LDA predicts that Ti6InBi in P-6m2 has a V/N of 17.1 Å3/atom.
r2SCAN gives Ca2LaAgF8 in I4/mmm a V/N of 14.6 Å3/atom.
r2SCAN+D3(BJ) gives Mg8SeSTe6 in Pm a V/N of 30.6 Å3/atom.
HISS predicts that Cd3ZnS3Te in Pm has a V/N of 25.8 Å3/atom.